First-principles data

1. SnGeMoSiO6 in R3: PBEsol+SOC (remark: doubtful: it includes the strain energy of another functional's geometry) mixing enthalpy with respect to R3 Sn₂MoSiO₆ and R3 Ge₂MoSiO₆ -3.370 meV per atom